optPBE-vdW gives LuHBrI in P-3m1 (P-3m1 order with 15% unlike pairs) (remark: doubtful: it includes the strain energy of another functional's geometry) a heat of formation of -1.5 eV per atom.